| crystal | symmetry | system | theory | remark | surface energy [J/m2] | experiment |
|---|---|---|---|---|---|---|
| In | P63/mmc | (10-10) surface, 5.8 Å film | GGA-PBE | doubtful: it includes the strain energy of another functional's geometry | 0.27 | In (I4/mmm): mean surface energy = 0.63 J/m² (generally measured just below the melting point) |
| Ag2In3(10-10) slab | P-3m1 | t_film = 8.3 Å | GGA-PBE | - | 0.53 | - |
| TiNbN2(001) slab | I41/amd | t_film = 8.6 Å | PET-OMAD-S (machine-learned potential) | - | 1.09 | - |
| tetragonal zircon BiVO4(110) slab | - | t_film = 7.8 Å | GGA-PBE | - | 0.48 | - |
| CoPtNi(11-20) slab | P3m1 | t_film = 6.5 Å | CHGNet 0.3.0 (machine-learned potential) | - | 1.47 | - |
| CdHg2Se3(11-20) slab | P3m1 | t_film = 8.7 Å | GGA-PBEsol | - | 0.23 | - |
| Hf2ZrCN2 | P-3m1 | (10-10) surface, 8.4 Å film | r²SCAN+rVV10 | doubtful: it includes the strain energy of another functional's geometry | 3.15 | - |
| ScV4N5 | P4/mmm | (101) surface, 11.3 Å film | GGA-PBEsol | doubtful: it includes the strain energy of another functional's geometry | -0.17 | - |
| Al2GaP2As(11-20) slab | P3m1 | t_film = 7.9 Å | PBE+D3(BJ) | doubtful: it includes the strain energy of another functional's geometry | 1.01 | - |
| CuPt-ordered InAlP2(11-20) slab | R3m | t_film = 4.0 Å | PBE+D3(BJ) | doubtful: it includes the strain energy of another functional's geometry | 0.78 | - |
| LaFeSi(100) slab | P4/nmm | t_film = 4.0 Å | SevenNet-l3i5 (machine-learned potential) | - | 1.11 | - |
| FeNiB2(100) slab | I-4m2 | t_film = 4.4 Å | SevenNet-0 (machine-learned potential) | - | 2.27 | - |
| MgScPtSi(10-10) slab | P63mc | t_film = 3.7 Å | PW91 | doubtful: it includes the strain energy of another functional's geometry | 1.49 | - |
| NaLiS2(010) slab | C2/m | t_film = 6.9 Å | GGA-PBE | doubtful: it includes the strain energy of another functional's geometry | 0.40 | - |
| Co2GeSi(100) slab | C2/m | t_film = 11.6 Å | GGA-PBE | - | 1.71 | - |
| Ge3C(11-20) slab | P3m1 | t_film = 3.6 Å | PET-OMAD-S (machine-learned potential) | - | 0.55 | - |
| GaAlP2(110) slab | I-42d | t_film = 7.7 Å | GGA-PBE | doubtful: it includes the strain energy of another functional's geometry | 0.84 | - |
| hcp Cu(0001) slab | P63/mmc | t_film = 6.2 Å | GGA-PBE | doubtful: it includes the strain energy of another functional's geometry | 1.34 | Cu (Fm-3m): mean surface energy = 1.67 J/m² |
| SrCd2Sb2 | P-3m1 | (11-20) surface, 7.2 Å film | GGA-PBEsol | doubtful: it includes the strain energy of another functional's geometry | 0.61 | - |
| NiRhCuAl(110) slab | Pmm2 | t_film = 6.4 Å | MACE-MPA-0 (machine-learned potential) | - | 1.30 | - |
| Li3In(110) slab | Fm-3m | t_film = 7.0 Å | GGA-PBEsol | doubtful: it includes the strain energy of another functional's geometry | 0.72 | - |
| Li2CrO3(010) slab | Cc | t_film = 8.4 Å | GGA-PBE | - | 0.80 | - |
| HfSiO4(110) slab | F-43m | t_film = 8.7 Å | DFT-LDA | doubtful: it includes the strain energy of another functional's geometry | 1.72 | - |
| AlVC2(10-10) slab | P63mc | t_film = 11.4 Å | PET-OMat-S (machine-learned potential) | - | 1.71 | - |